Simulation summary

| formula | symmetry | case | theory | result |
|---|---|---|---|---|
| ordered Sn0.5Ge0.5Te0.5Se0.5 | R3m | - | r2SCAN | mass density 5.49 g cm⁻³; cohesive energy of the solid 3.23 eV atom⁻¹ |
| Na3Cu7O5 | P-62c | - | r²SCAN+U | average volume per atom 14.0 Å³ per atom |
| Pt2TiO6 | P42/mnm | temperature: 300 | r²SCAN+U | c-axis lattice thermal conductivity at 300 K from the Boltzmann transport equation with r2SCAN+U 36.30 W/m-K; phonon thermal conductivity over coefficient of linear thermal expansion (κph/α) at 300 K from r2SCAN+U 9.15 MW/m |
| AgAsSe | Pnma | - | r2SCAN | calculated Eg 0.00 eV |
| Ti8C6N | Fm-3m | - | r2SCAN | phonon-limited resistivity at 300 K along the most conductive direction (r2SCAN) 28.39 μΩ cm; resistivity anisotropy ρ_max/ρ_min (r2SCAN) 1.00; ρph(77 K) from Ziman's resistivity formula 1.15 μΩ cm; temperature coefficient of the phonon-limited resistivity at 300 K in r2SCAN 0.527 % per K; τ_Drude (300 K, r2SCAN) 14.9 fs; ħω_p (r²SCAN) 3.40 eV |
| NiZn2 | Cmmm | - | r2SCAN | mass density 8.55 g cm⁻³; energy above the lowest-energy combination of other phases 37 meV/atom; cohesive energy of the solid 2.72 eV atom⁻¹; electronic DOS g(EF) 0.40 per eV per atom |
| Rb2Se2O7 | C2/c | - | HSE06 | calculated Eg 5.37 eV |
| Ti6Sn7O26 | P-421m | (001) surface | r2SCAN | VBM depth below vacuum 6.01 eV |